Computed values

DFT (PBEsol) run on AlB2-type plutonium diboride, +3% uniaxial strain along [0001], other dimensions held (remark: not the ground state) finished: mean nearest-neighbor separation = 2.102 Å, minimum first-shell coordination distance d_min of Pu = 2.711 Å, maximum distance from Pu to its first-shell neighbors = 2.711 Å
r2SCAN+rVV10 run on MoPtSe₂Te₂ (space group P3̄m1), on the lattice of HfPtSe2Te2 finished: mean nearest-neighbor separation = 2.661 Å, mean bond length between the Mo site and its 6 nearest neighbours = 2.780 Å